We ran r2SCAN with HSE06 band edges on a Sr-on-Na substitution (SrNa) in β-NaBH₄ (P4₂/nmc, No. 137) (μi fixed by the host's decomposition phases) and found that its formation energy with Fermi level in mid gap is 0.27 eV.

We ran r2SCAN meta-GGA on a neutral P vacancy in Fe3P (I-4) (P-rich) and found that its defect formation energy is 2.20 eV.

When the (130) surface of Cu2Se3 (Fdd2) (ending in Cu over Se) is calculated with r2SCAN meta-GGA, the outer atoms move out from slab middle (Cu) is -1.53 Å.

When vacancy-mediated Ti diffusion on the Hf sublattice in polar orthorhombic HfO₂ (q=-4) is calculated with RPA+ on HSE06's orbitals (remark: this method missed its lab check), the migration barrier (along [0 0 1]) is 2.52 eV.

We ran r2SCAN with HSE06 band edges on a S monovacancy (VS) in luzonite Cu₃AsS₄ (at the allowed chemical potentials that minimize its formation energy) (remark: further charges may be stable) and found that its formation energy with Fermi level in mid gap is 0.92 eV.

We ran r2SCAN meta-GGA on a neutral Ta monovacancy (VTa) in hexagonal SrTa₄O₁₁ (P6₃22, No. 182) (at (0.64, 0, 0), Wyckoff 6g, in the Ta-rich regime) and found that its defect formation energy is 15.17 eV.

When the (101) surface of tetragonal YC2 (I4/mmm) (ending in half a plane of Y over C) is calculated with r2SCAN meta-GGA, the tensile surface stress averaged over directions is -0.2 N/m.

We ran HSE06 hybrid DFT on a Hf-on-Ga substitution (HfGa) in monoclinic Ga₂O₃ and found that its net spin moment (charge +1) is 0 μB.

When P in dilute solid solution in A15 Mo₃Ge is calculated with r2SCAN meta-GGA (remark: it replaces Ge), the heat of solution at saturation is 0.74 eV and the change of volume is -3.0 Å³ per solute atom.

We ran r2SCAN with HSE06 band edges on In on Y's site in Y2ScInS6 (R3) (site 3a at 0 0 0.5) and found that its transition level above valence band (+2/0) is 0.38 eV and its transition level below conduction band (+2/0) is 2.27 eV.

We ran r2SCAN+rVV10 on 3R-MoSeS (R3m) and found that its energy above hull is 7 meV/atom, its cohesive energy is 4.79 eV/atom and its density is 5.95 g/cm³.

When a statistically disordered mixed crystal of Sn₀.₂₅Pb₀.₇₅O (P4/nmm, No. 129) is calculated with r2SCAN+rVV10, the mixing energy is -10.7 meV/atom, the interaction parameter is -0.114 eV per shared site, the density is 8.68 g/cm³ and the volume above Vegard's law is 0.5 %.

We ran r2SCAN meta-GGA on the (100) facet of tetragonal Sr₂CaAg₂ (P4/mbm, No. 127) (outermost layer half a layer of Ca, subsurface Ag) and found that its tensile surface stress averaged over directions is 0.4 N/m.

When the (011̄2) facet of rhombohedral MgZr₄C₃ (R3̄m, No. 166) (outermost layer Zr, subsurface C, Zr and MgC) is calculated with r2SCAN meta-GGA, the outer atoms move out from slab middle (Zr) is -0.26 Å.

When monoclinic Mn₂TaSe₆ (C2/m, No. 12) is calculated with r2SCAN+rVV10, the exfoliation energy is 22.2 meV/Å², the exfoliation energy is 82 meV/atom, the layer states at Fermi level is 0.29 per eV per atom, the layer band overlap is 0.52 eV and the layer work function is 5.17 eV.

When the (010) facet of monoclinic NaInI₄ (P2₁/c, No. 14) (outermost layer 2 I (out of 3 I), subsurface I, In, I (out of 3 I) and 2 Na, from the bulk band edges) is calculated with r2SCAN+rVV10, the ionization energy is 6.75 eV.